Formula	Method	Surface energy γ [J/m²]
orthorhombic Sr₂Si(001) surface	r2SCAN+rVV10	0.68